Simulation summary

Y$_8$AsP$_3$Te$_4$ (No. 166), scandium at the yttrium position (next to 1 As, 2 P and 3 Te), 1 out of 16
functional: PBEsol
ΔE$_{sub}$: 0.48 eV

ordered GaAs$_{0.625}$Sb$_{0.375}$ (No. 25), germanium at the arsenic position (site 1 of 4), 1 out of 10
functional: r2SCAN
ΔE$_{sub}$: 1.10 eV

chalcopyrite CuGaTe2 (I-42d), Sb substituting for Ga, 1 in 10
functional: HSE06
remark: doubtful: it includes the strain energy of another functional's geometry
ΔE$_{sub}$: 2.06 eV

2H-TaSe$_2$, gold at the tantalum position, 1 out of 8
functional: r²SCAN+D3(BJ)
ΔE$_{sub}$: 3.20 eV

L12 Pt$_3$Mn, tantalum at the manganese position, 1 out of 8
functional: SevenNet-0 (machine-learned potential)
ΔE$_{sub}$: -1.67 eV

Al2BPAs2 (P3m1), Zn substituting for Al (next to 3 As and 1 P), 1 in 8
functional: mBEEF
remark: doubtful: it includes the strain energy of another functional's geometry
ΔE$_{sub}$: 1.25 eV

MnCs$_2$F$_5$ (No. 123), zinc at the manganese position, 1 out of 4
functional: HSE06
remark: not the ground state; doubtful: two programs disagree under PBEsol
ΔE$_{sub}$: 2.61 eV

MnMg$_2$CaSe$_4$ (No. 69), phosphorus at the selenium position (next to 1 Ca, 4 Mg and 1 Mn), 1 out of 16
functional: LDA
remark: doubtful: it includes the strain energy of another functional's geometry
ΔE$_{sub}$: 1.80 eV

keatite (SiO$_2$) (No. 96), gallium at the silicon position (site 1 of 2), 1 out of 12
functional: HSE06
remark: doubtful: it includes the strain energy of another functional's geometry
ΔE$_{sub}$: 6.67 eV

LaMg$_2$ (No. 194), lead at the magnesium position (site 1 of 2), 1 out of 24
functional: PBEsol
ΔE$_{sub}$: -1.01 eV

SiTe (No. 166), aluminum at the silicon position, 1 out of 14
functional: r2SCAN
remark: doubtful: it includes the strain energy of another functional's geometry
ΔE$_{sub}$: -0.82 eV

NiAgCu2In2 (P3m1), Au substituting for Ag, 1 in 6
functional: HSE06
ΔE$_{sub}$: -0.37 eV